According to r2SCAN, Ni2YSrP2 (P63/mmc, no. 194) has an interband ε2 (0.5 eV) of 23, an interband ε2 (0.75 eV) of 35, an interband ε2 (1 eV) of 22, an interband ε2 (1.25 eV) of 10, an interband ε2 (1.5 eV) of 10 and an interband ε2 (2 eV) of 12.
According to r2SCAN, Cu4HfSi2 (P42/mnm, no. 136) has an interband ε2 (0.5 eV) of 63, an interband ε2 (0.75 eV) of 47, an interband ε2 (1 eV) of 37, an interband ε2 (1.25 eV) of 30, an interband ε2 (1.5 eV) of 20 and an interband ε2 (2 eV) of 15.
At the r2SCAN level, RhTiZr (Imma, no. 74) shows an interband ε2 (3 eV) of 18 and an interband ε2 (5 eV) of 11.
According to r2SCAN, Ca2PdPt3Si4 (P-4m2) has an interband ε2 (0.5 eV) of 52, an interband ε2 (0.75 eV) of 70, an interband ε2 (1 eV) of 43, an interband ε2 (1.25 eV) of 32, an interband ε2 (1.5 eV) of 21 and an interband ε2 (2 eV) of 11.
According to r2SCAN, Ir2Mg2Sc (Cmmm, no. 65) has an interband ε2 (0.5 eV) of 26, an interband ε2 (0.75 eV) of 24, an interband ε2 (1 eV) of 25, an interband ε2 (1.25 eV) of 22, an interband ε2 (1.5 eV) of 28 and an interband ε2 (2 eV) of 18.
According to r2SCAN, Zn2Rh7La3 (R-3m, no. 166) has an interband ε2 (3 eV) of 16 and an interband ε2 (5 eV) of 7.9.
At the r2SCAN level, Y4Ni3Pd (Pm) shows an interband ε2 (3 eV) of 11 and an interband ε2 (5 eV) of 5.6.
According to r2SCAN, Zn2CuMg3Y3 (P-62m, no. 189) has an interband ε2 (3 eV) of 7.3 and an interband ε2 (5 eV) of 6.7.
At the r2SCAN level, Ga2IrRhY (I-4m2, no. 119) shows an interband ε2 (3 eV) of 9.2 and an interband ε2 (5 eV) of 8.1.
According to r2SCAN, Nb3BP (Cmcm, no. 63) has an interband ε2 (0.5 eV) of 67, an interband ε2 (0.75 eV) of 46, an interband ε2 (1 eV) of 35, an interband ε2 (1.25 eV) of 27, an interband ε2 (1.5 eV) of 24 and an interband ε2 (2 eV) of 22.
According to r2SCAN, LaPdAl6 (P4/mmm) has an interband ε2 (3 eV) of 20 and an interband ε2 (5 eV) of 6.0.
At the r2SCAN level, Zn2RhGe (P63/mmc, no. 194) shows an interband ε2 (3 eV) of 11 and an interband ε2 (5 eV) of 12.
At the r2SCAN level, In3Ag3Sc2 (Pmmm, no. 47) shows an interband ε2 (3 eV) of 11 and an interband ε2 (5 eV) of 7.1.
According to r2SCAN, NiNb3 (Cmmm, no. 65) has an interband ε2 (3 eV) of 18 and an interband ε2 (5 eV) of 14.
According to r2SCAN, TmPt2 (Fd-3m) has an interband ε2 (0.5 eV) of 49, an interband ε2 (0.75 eV) of 58, an interband ε2 (1 eV) of 32, an interband ε2 (1.25 eV) of 21, an interband ε2 (1.5 eV) of 17 and an interband ε2 (2 eV) of 19.
At the r2SCAN+rVV10 level, AuAgTe2 (C2/m, no. 12) shows an interband ε2 (0.5 eV) of 48, an interband ε2 (0.75 eV) of 43, an interband ε2 (1 eV) of 46, an interband ε2 (1.25 eV) of 23, an interband ε2 (1.5 eV) of 13 and an interband ε2 (2 eV) of 13.
According to r2SCAN, Ta3RhS6 (P6322, no. 182) has an interband ε2 (0.5 eV) of 24, an interband ε2 (0.75 eV) of 11, an interband ε2 (1 eV) of 22, an interband ε2 (1.25 eV) of 15, an interband ε2 (1.5 eV) of 14 and an interband ε2 (2 eV) of 6.9.
According to r2SCAN, Hf3CoBi (P21/m) has an interband ε2 (0.5 eV) of 53, an interband ε2 (0.75 eV) of 39, an interband ε2 (1 eV) of 36, an interband ε2 (1.25 eV) of 30, an interband ε2 (1.5 eV) of 23 and an interband ε2 (2 eV) of 19.
According to r2SCAN, ordered Ta2.5Nb0.5Rh (P-4m2, no. 115) has an interband ε2 (0.5 eV) of 90, an interband ε2 (0.75 eV) of 69, an interband ε2 (1 eV) of 52, an interband ε2 (1.25 eV) of 46, an interband ε2 (1.5 eV) of 45 and an interband ε2 (2 eV) of 38.
At the r2SCAN level, Ag5MgSb (P4/mmm, no. 123) shows an interband ε2 (3 eV) of 5.4 and an interband ε2 (5 eV) of 4.0.
At the r2SCAN level, PbCuDy (P63mc, no. 186) shows an interband ε2 (0.5 eV) of 2.0, an interband ε2 (0.75 eV) of 4.3, an interband ε2 (1 eV) of 22, an interband ε2 (1.25 eV) of 18, an interband ε2 (1.5 eV) of 18 and an interband ε2 (2 eV) of 35.
According to r2SCAN, CuPtRh2 (I-4m2, no. 119) has an interband ε2 (0.5 eV) of 146, an interband ε2 (0.75 eV) of 90, an interband ε2 (1 eV) of 81, an interband ε2 (1.25 eV) of 68, an interband ε2 (1.5 eV) of 69 and an interband ε2 (2 eV) of 34.
According to r2SCAN, Cu2SbTe (P-6m2, no. 187) has an interband ε2 (3 eV) of 6.7 and an interband ε2 (5 eV) of 7.0.
According to r2SCAN, Pt2Rh (Cmcm, no. 63) has an interband ε2 (3 eV) of 13 and an interband ε2 (5 eV) of 4.4.